When Cu(hfac)2 adsorbed on Al-terminated θ-CuAl2(001) (hfac: hexafluoroacetylacetonate) is calculated with rev-vdW-DF2, the shortest bond from adsorbate Cu to surface Cu is 2.41 Å, the d_min(Cu–Al), adsorbate Cu to surface Al is 2.55 Å, the d_min(O–Al), adsorbate O to surface Al is 1.76 Å, the d_min(C–Al), adsorbate C to surface Al is 2.10 Å, the d_min(F–Al), adsorbate F to surface Al is 2.31 Å and the d_max(Cu-O) within the adsorbate is 2.14 Å.